Simulation summary

When an O atom (of a hydroxyl; neighbours In at 2.13 Å (which has 6 O), Ga at 2.20 Å (5 O), In at 2.25 Å (6 O); H at 0.974 Å; 0.97 Å from the defect) at interstitial H (charge +1; as a hydroxyl; nearest metals Ga at 2.2 Å, In at 2.6 Å, In at 2.6 Å, In at 2.7 Å and In at 2.7 Å) in amorphous indium gallium oxide with an atomic In:Ga ratio of 3:1 (1 eV broadening, energies calibrated against the measured ZnO peak) is calculated with r2SCAN with half a core hole (remark: not checked against measurements; a learned potential made the glass), the O K-edge XANES peak height (absolute cross section, peak 1 of 5) is 1.17 Mb, the O K-edge XANES peak height (absolute cross section, 2nd of 5 peaks) is 0.84 Mb, the peak absorption cross section σ_peak at the oxygen K edge (3rd peak out of 5) is 0.83 Mb, the O K-edge XAS peak cross-section (peak 4 of 5) is 0.89 Mb and the O K-edge XAS peak cross-section (peak 5 of 5) is 0.64 Mb. When an O atom (in HO2; bonded to H and O, and to Ga of the surface; donating an H bond to N) of reacted H2O2 (split into HO2 (on Ga) and H (on N)) on clean (10-10) surface of GaN (adsorbed at an areal density of 1.01/nm²) is calculated with r2SCAN+rVV10 (remark: other products may be lower), the bond length d(O-H) is 0.98 Å, the d(O–O) is 1.47 Å, the d(O–Ga_surf) is 2.10 Å, the hydrogen-bond distance from the donated H to the N acceptor is 2.29 Å and the z coordinate relative to the highest non-hydrogen atom of the slab without adsorbate is 1.6 Å. We ran TASK on HfO2/GaAs(110) with As_Ga near the interface (site 1.1 Å inside GaAs from interface 2, where the lower (110) face of GaAs meets HfO2, with 3 As and 1 O nearest neighbours) (remark: one site in one model; includes a wider rearrangement of the stack; the defect moves or rebonds away from this site; not converged with the cell's size; the same calculation in HSE06 missed its lab check) and found that its defect transition level (0/-2) above EV of GaAs is 0.70 eV and its defect transition level (-2/-4) above EV of GaAs is 1.37 eV. We ran HSE06 hybrid DFT on the S vacancy (VS) in zinc-blende ZnS (spin state with total moment 0 μB for defect charge +2 and 1 μB for defect charge +1) (remark: one charge is never the lowest (negative U); from an extrapolated curve; such barriers missed their lab check, and real ones can be far lower) and found that its ΔEb for electron capture, q = +2 (classical, from potential energy curves along the configuration coordinate) is 0.06 eV and its classical h⁺ capture barrier (CCD curve crossing, q_initial = +1) is 0.20 eV. When a free-standing (001) film of 6 cation layers cut from monoclinic (P21/c) ZrO2 (2×1 cell, bare, doped with 1 La for Zr and 1 interstitial H per 54 Å² cell, dopants in the second cation layer) is calculated with r2SCAN+rVV10 (remark: not checked against measurements), the average change in bond vectors upon doping, cation layer 1 counted from the surface near the dopants is 0.19 Å, the average change in bond vectors upon doping, cation layer 2 counted from the surface near the dopants is 0.21 Å, the average change in bond vectors upon doping, cation layer 3 counted from the surface near the dopants is 0.10 Å, the average change in bond vectors upon doping, cation layer 4 counted from the surface near the dopants is 0.04 Å, the average change in bond vectors upon doping, cation layer 5 counted from the surface near the dopants is 0.02 Å and the average change in bond vectors upon doping, cation layer 6 counted from the surface near the dopants is 0.01 Å. We ran ωB97M-V//ωB97X-D3(BJ) on the gas-phase dissociative electron attachment e⁻ + Zr(NMe2)3(OSiH3) → Zr(NMe2)3⁻ + SiH3O (remark: not checked against measurements) and found that its 0 K thermochemical limit for the reaction is 5.79 eV. When the gas-phase dissociative ionization e⁻ + Mg(NEt2)(OH) → Mg(NEt2)⁺ (rearranged) + OH + 2 e⁻ is calculated with CCSD(T)//ωB97X-D3(BJ) (remark: not checked against measurements), the 0 K thermochemical limit for the reaction is 11.35 eV. We ran RPBE ΔSCF on r2SCAN+rVV10 geometries on a C atom (in C6H6N; bonded to H and 2 C, and to 2 Mo of the surface; one of 2 alike) of the adsorbed product of the step aniline → NHPh* + H* (aniline dissociates at a bond to H) on adsorbate-free Mo(110) (adsorbed at an areal density of 0.89/nm²) (remark: not checked against measurements; the product may have lower forms) and found that its core-level C 1s binding-energy shift (relative to C bonded to H and 2 C in gaseous aniline, C-C 1.39 to 1.40 Å, after adding the adsorbate-free surface's work function) is -0.75 eV. We ran DD-PBE0 on HSE06 geometries on Au on Zr's site in monoclinic ZrO2 [P21/c] (charge +2, spin 1/2, about C1 symmetry) and found that its integrated spin density summed over all Au sites is 0.00 electrons, its integrated spin density summed over all O sites is 1.04 electrons and its integrated spin density summed over all Zr sites is -0.03 electrons. We ran HSE06 on r2SCAN geometries on an O atom (neighbours Zn at 1.94 Å (which has 3 O), Zn at 1.98 Å (4 O), Zn at 1.98 Å (4 O), In at 2.16 Å (5 O); 3.17 Å from the defect) at an O vacancy (charge +2; the missing O was bonded to 1 In and 2 Zn; nearest metals In at 2.2 Å, Zn at 2.7 Å, Zn at 2.8 Å, Zn at 2.8 Å and Zn at 3.0 Å) in amorphous InGaZnO_x (In/Ga/Zn molar ratio 5/1/6) (remark: such values missed their lab check; a learned potential made the glass; includes a lasting rearrangement of the glass; the sign means little, as η is near 1) and found that its ¹⁷O quadrupolar coupling constant C_Q is -2.48 MHz and its asymmetry ηQ of the quadrupole coupling tensor is 0.98. We ran HSE06 ΔSCF on HSE06+D3(BJ) geometries on a W atom (bonded to 1 H at 1.88 Å and 5 Se at 2.49 to 2.53 Å; bonded to the added H; 3.1 Å into the monolayer WSe2 from the other interface) at a Se vacancy with added 2 H (charge -1; spin moment 1 μB; 2.0 Å into the monolayer WSe2 from the interface) in a stack of monolayer WSe2 capped with amorphous HfO2 (remark: atoms' shifts narrowly missed their lab check; one small model of the interface; the mean of any spin-split line) and found that its chemical shift of the W 4f line relative to its mean in defect-free monolayer WSe2 is -0.56 eV. When monoclinic (P21/c) Hf0.5Zr0.5O2 with Eu on 18.8% of the cation sites and compensating vacancies on 4.69% of the O sites (stress-free, one quasi-random Hf13Zr13Eu6O61 cell) is calculated with DFT (PBEsol) (remark: not checked against measurements; the polar phase is strongly distorted; a more distorted form of the stress-free polar phase is lower), the ΔE relative to the polar Pca2_1 phase is -20.5 meV per formula unit. When tetragonal (P42/nmc) Hf0.5Zr0.5O2 doped with 6.25 at.% Sn (cation basis) (lattice-matched to the polar phase's (111) plane under +2% biaxial strain, own minimum-energy orientation, cation disorder from a single Hf15Zr15Sn2O64 SQS) is calculated with DFT-LDA (remark: not checked against measurements; the tetragonal cell is distorted, and is tetragonal only on average), the pseudocubic short-axis length is 5.048 Å, the pseudocubic lattice parameter bpc, with apc ≤ bpc ≤ cpc is 5.056 Å and the maximum pseudocubic lattice parameter is 5.173 Å. When a Zn atom (bonded to 4 O at 1.93 to 2.01 Å) in amorphous InGaZnO_x (In/Ga/Zn molar ratio 1/3/6) (quenched sample no. 5, free of defects) is calculated with LAK on r2SCAN geometries (remark: such values missed their lab check; a learned potential made the glass), the ⁶⁷Zn quadrupole coupling C_Q (eQV_zz/h) is 13.6 MHz. We ran RPBE//rev-vdW-DF2 on the reaction Ru(Me-amd)2(CO)2* → Ru(CH3NC(CH3)NCH2)(Me-amd)(CO)2* + H* on Al-terminated RuAl(100) precovered with 2.5 CH3 per nm² (1.61 nm² cell, Me-amd: N,N'-dimethylacetamidinate) (remark: the barrier may be far too high, as the path may not begin at the reactant's lowest pose; any barrier to entering the layer is left out) and found that its apparent activation energy relative to the gas-phase reactant is 1.48 eV. When S impurity at the hcp Ru (10-13)[1-210] symmetric tilt GB (occupying Ru lattice sites, 1.5 solutes per nm²) is calculated with r2SCAN + Landauer transport (remark: this method missed its lab check on pure metals' clean boundaries; may not be converged), the additional specific resistance due to the solute is 0.079 fΩ m², the RA is 0.398 fΩ m², the mean electron reflectivity is 41.3 % and the area-normalized Landauer conductance is 1.037 ×10¹⁵ S/m². When an ordered monolayer of the thiol C6H6S (R-SH → RS* + ½ H2, R = phenyl) on bare Nb(110) substrate is calculated with BEEF-vdW on rev-vdW-DF2 geometries (remark: not checked against measurements; a small difference, which magnifies errors; at one density or more, a ring has leant over, and binds through its carbons), the energy change per molecule added on taking the packing density from 3.72 to 4.34 per nm² (negative if energy is released) is -3.3 eV. When Pt2Si [I4/mmm] is calculated with PBEsol + non-self-consistent spin-orbit coupling on rescaled r2SCAN geometries (remark: not checked against measurements), the bulk Sharvin conductance per unit area in the [010] direction at 300 K is 0.480 ×10¹⁵ S/m². When the reaction Ta((CH3)3CN)(HN(CH3)2)(NH)* → Ta((CH3)3CN)(NH)* + HN(CH3)2* on N-terminated ε-TaN(10-11) is calculated with harmonic transition-state theory on rev-vdW-DF2 (remark: this method missed its lab check on barriers; the saddle is mainly another motion than the bond's breaking), the log10 of the rate constant of the forward reaction in s⁻¹ at 200 °C is -1.1, the log10 of the rate constant of the forward reaction in s⁻¹ at 300 °C is 1.5, the log10 of the rate constant of the forward reaction in s⁻¹ at 400 °C is 3.3 and the 300 °C reverse rate constant per site at unit coverages, log10(k/s⁻¹) is 1.8. When GaAlAs2 (P-4m2) at a substitutional Cd doping level of 1.4×10²¹/cm³ (12.5% of Al positions) (ordered alloy, periodic dopants (q = 0, site sym. -42m), undoped r2SCAN cell) is calculated with r2SCAN meta-GGA (remark: not checked against measurements), the average first-shell distance around cadmium is 2.580 Å, the off-centre displacement of cadmium is 0.00 Å and the average nearest-neighbor distance of the replaced atom in the undoped crystal is 2.454 Å. When a surface Ti atom (bonded to 5 O, and to Br of the adsorbate; 0.8 Å below the adsorbate-free surface's top heavy atom) beside intact adsorbed HBr on bare anatase TiO2(101) (coverage 0.86 per nm²) is calculated with HSE06 ΔSCF on r2SCAN+rVV10 geometries (remark: its lab check passed, but had no case like this; its calibration, in a metal, may not carry over; at best metastable, as a reacted form is lower; less sure for a transition metal in a compound), the Ti 2p3/2 binding energy (referenced to the vacuum level of the adsorbate-free surface, calibrated to one measured line) is 463.56 eV. We ran HISS on near-interface regular Al–O bond, a-Al2O3 on a-SiO2 (0.6 Å into the amorphous Al2O3 from interface 1, total charge 0, reaction: among the atoms of Al-O + HF, a step that breaks Al-O, Al-O, Al-F and O-H and forms Al-F, Al-F, O-H and O-H) (remark: one path at one site in one model; not checked against measurements) and found that its energy difference between final and initial states, E_f − Ei is 0.35 eV. When the Mn_Ir-C_i pair in cubic iridium (Ir) [Fm-3m] (periodic simulation cell of 108 sites) is calculated with r2SCAN meta-GGA (remark: not checked against measurements; the functionals find different magnetic states; only an order of magnitude, with no vibrational entropy), the log10 of the equilibrium association constant K = [XY]/([X][Y]) in dilute solution at 100 °C (pair and free-solute concentrations per host atom) is 5.0 and the log10 of the equilibrium association constant K = [XY]/([X][Y]) in dilute solution at 400 °C (pair and free-solute concentrations per host atom) is 3.2. When a Zn atom (neighbours O at 1.94, 1.96, 2.00 and 2.09 Å; nearest metal Ga at 2.86 Å; 4.67 Å from the defect) at an O vacancy with one H 2.4 Å away (charge 0; as H on metal; the missing O was bonded to 1 Ga and 3 Zn; the metals nearest to the vacant site are Ga at 1.7 Å, Zn at 2.1 Å, Zn at 2.1 Å, Zn at 2.5 Å and Ga at 3.2 Å) in amorphous gallium zinc oxide with an atomic Ga:Zn ratio of 1:5 is calculated with HSE06 on r2SCAN geometries (remark: not checked against measurements; a learned potential made the glass; the isotropic part lacks core polarization; this form is never the stable one in HSE06), the contact hyperfine coupling to the Zn-67 nucleus is 4.4 MHz, the ⁶⁷Zn hyperfine principal value (smallest in magnitude) is 4.0 MHz, the principal ⁶⁷Zn HFCC (middle in magnitude) is 4.1 MHz and the largest-magnitude principal value of the ⁶⁷Zn hyperfine tensor is 5.1 MHz.